clean Co(0001), surface Co atom (bonded to H and 9 Co; level with the adsorbate-free surface's top heavy atom; one of 3 alike) beside adsorbed atomic H, coverage 1.19 per nm²
functional: r2SCAN+rVV10
Co–H bond length: 1.75 angstrom
smallest bond length d(Co–Co): 2.41 angstrom
largest bond length d(Co–Co): 2.48 angstrom

pristine CoSi2(111) terminated by a complete Si–Co–Si triple layer, surface Co atom (bonded to H and 7 Si; 0.6 Å below the adsorbate-free surface's top heavy atom) beside reacted H2Se (split into HSe (on Co and Si) and H (on Co)), coverage 0.91 per nm²
functional: r2SCAN+rVV10
remark: other products may be lower
Co–H bond length: 1.58 angstrom
shortest Co–Si bond length: 2.23 angstrom
longest Co–Si bond length: 2.36 angstrom